* antiperovskite Ca$_{3}$SnO, Ge-on-Sn substitution (GeSn), 1/8 substitution: DFT-HSE06 ΔE$_{sub}$ 0.40 eV
* ordered ZrBr$_{0.5}$Cl$_{2.5}$ [Amm2], S-on-Br substitution (SBr), 1/4 substitution: MS1 (remark: doubtful: it includes the strain energy of another functional's geometry) ΔE$_{sub}$ -0.11 eV
* hcp Al, substitutional Co (CoAl), 1/36 substitution: PET-OMat-S (machine-learned potential) ΔE$_{sub}$ -0.51 eV
* LiLa2FeO6 [R-3], Ru substituting for Fe, 1 in 4: DFT-HSE06 (remark: not the ground state) ΔE$_{sub}$ 0.11 eV
* PtAg$_{3}$ [Pm$\bar{3}$m], Au-on-Pt substitution (AuPt), 1/8 substitution: DFT-r2SCAN ΔE$_{sub}$ -0.29 eV
* Pd5Al6 [C2/m], Zn substituting for Al (12-fold site), 1 in 30: DFT (LDA) (remark: doubtful: it includes the strain energy of another functional's geometry) ΔE$_{sub}$ 0.54 eV
* Mg$_{2}$YAu$_{2}$ [I4/mmm], Ga-on-Au substitution (GaAu), 1/10 substitution: r2SCAN+SOC (remark: doubtful: it includes the strain energy of another functional's geometry) ΔE$_{sub}$ 0.61 eV
* ordered Si$_{0.5}$Ge$_{0.25}$Sn$_{0.25}$ [I2$_{1}$2$_{1}$2$_{1}$], Ga-on-Si substitution (GaSi) (next to 2 Ge and 2 Si), 1/16 substitution: DFT-PBEsol ΔE$_{sub}$ 0.00 eV